Computed values

compound & space group & method & remark & formation energy [eV per atom] & measured \\
\hline
Hf3Se3S2Te & P1 & LDA & doubtful: it includes the strain energy of another functional's geometry & -1.35 & - \\
ZrRu3B & Pm-3m & r2SCAN+rVV10 & - & -0.49 & - \\
As1 In2 Li1 S2 & I-4m2 & GAM & - & -0.55 & - \\
Ca2 O6 Sc1 Ta1 & P4/mmm & LDA & - & -3.45 & - \\
CsIO3 & Pmn21 & PBEsol & - & -1.13 & CsIO3 (phase not stated): formation enthalpy -526.3 kJ/mol (298 K) \\
Li1 Mg1 P1 & R-3m & PET-OMAD-S+D3(BJ) (machine-learned potential) & - & -0.77 & - \\
C6 La1 Rh3 Y2 & C2 & r2SCAN+D3(BJ)+SOC & doubtful: it includes the strain energy of another functional's geometry & -0.47 & - \\
S3 Se5 Sn4 & Cm & r2SCAN & - & -0.45 & - \\
Mg5SSe4 & Immm & PBEsol & - & -1.30 & - \\
Cu2 Sc1 Sn3 & P6/mmm & r2SCAN & - & 0.18 & - \\
Be2 Cd2 Se1 Te3 & P3m1 & PET-OMat-S (machine-learned potential) & - & -0.34 & - \\
Au2 Ca1 Mg1 & P4/mmm & vdW-DF & - & -0.77 & - \\
Mo1 Ti3 & Immm & HSE06 & doubtful: it includes the strain energy of another functional's geometry & -0.03 & - \\
Ba1 Cu1 Ga1 Zn2 & Imm2 & PBEsol & - & -0.19 & - \\
Bi1 La2 O2 P1 Pd2 & P4mm & mBEEF & doubtful: it includes the strain energy of another functional's geometry & -2.02 & - \\
Al2 O11 Ti4 & P-1 & SevenNet-l3i5+D3(BJ) (machine-learned potential) & - & -2.91 & - \\